First-principles data

HSE06@PBE run on CdF2, (111) film, about 10 Å thick, with Br for the outermost F finished: ionization potential = 7.93 eV
PBEsol run on C₂ScTi (R-3m, #166), Hf replacing Sc, dopant: Hf, 14.3% finished: lattice constant a = 3.137 Å, lattice constant c = 15.55 Å, mean distance from the doped site to its 6 nearest neighbours = 2.265 Å, change in volume per atom = -0.083 %
RPBE run on orthorhombic platinum monosilicide finished: density of states within about 0.2 eV of the Fermi level = 0.244 states/eV per atom
SCAN run on ordered Mg₀.₅Zn₀.₅O (Pmn2₁, #31), (100) surface, 9.8 Å slab finished: calculated band gap = 2.56 eV [lab value: Mg0.5Zn0.5O (alloy): band gap 4.5 eV (film, metastable solid solution)]
PBEsol run on B₂LaRu₃ (P6/mmm, #191) finished: elastic constant C33 = 368.9 GPa, elastic constant C44 = 102.8 GPa, Poisson's ratio (Hill average) = 0.303, longitudinal speed of sound in a polycrystal = 6.178 km/s, transverse speed of sound in a polycrystal = 3.287 km/s, elastic Debye temperature = 461.5 K
LDA run on BrCl₅Rb₂Sn₂ (Cmmm, #65) finished: volume = 32.7 Å³/atom
r2SCAN+SOC run on GeSb2Se2Te2 (R3m), sheet, 1 layer (remark: doubtful) finished: ionization potential = 4.42 eV
r2SCAN+D3(BJ) run on Ta2Br5Cl3 (Cm), neutral Li interstitial, 30-atom cell finished: calculated widest gap near the Fermi level = 0.830 eV, calculated gap between filled and empty levels = 0.000 eV
PBEsol run on As₂In₂MoW (C2/m, #12), (010) surface, 8.3 Å slab finished: work function = 4.21 eV
PBE+D3 run on AsGa₄P₂Sb (R3m, #160), (11-20) surface, 6.1 Å slab (remark: doubtful: it includes the strain energy of another functional's geometry) finished: surface energy = 0.75 J/m2
LDA run on HfO2, (001) film, about 8 Å thick, with Ta for the outermost Hf finished: ionization potential = 3.61 eV
PBE run on L10 iron palladium (P4/mmm, #123), (110) surface, 11.5 Å slab finished: density of states within about 0.2 eV of the Fermi level = 0.890 states/eV per atom, spin polarisation near the Fermi level = -56.34 %, largest spin moment on one atom = 3.133 μB